tetragonal Ga4SnSb2Te in I-42m was studied in PET-OMAD-S (machine-learned potential), where its G_VRH equals 24.00 GPa, its Young's modulus (Voigt–Reuss–Hill average) equals 61.27 GPa, its elastic stiffness constant C11 equals 67.19 GPa, its elastic stiffness constant C12 equals 35.86 GPa, its elastic stiffness constant C13 equals 34.57 GPa and its elastic stiffness constant C33 equals 66.37 GPa.

tetragonal Hf2Ge in I4/mcm (under biaxial strain of -1% in the (001) plane) was studied in MN15-L, where its D(E) averaged from about 0.2 eV below to about 0.2 eV above EF equals 0.366 states/eV per atom.

Within r2SCAN+D3(BJ), tetragonal ScCuSe2 in P-42_1m (remark: doubtful) is found to have an εs of 21.4.

orthorhombic Pt5Pb in Cmmm was studied in r²SCAN, where its volumetric mass density equals 19.81 g/cm3, its mean nearest-neighbour distance equals 2.800 Å, its lattice parameter along the a axis equals 4.145 Å, its length of lattice vector b equals 12.10 Å, its cell parameter along the c axis equals 3.956 Å and its average nearest-neighbor distance at the 12-coordinate Pb site equals 2.875 Å.